First-principles data

r2SCAN+SOC gives TaTiB₃(001) surface (space group Cmcm) (slab thickness = 9.2 Å) (remark: doubtful: it includes the strain energy of another functional's geometry) a surface energy σ of 3.83 J m-2.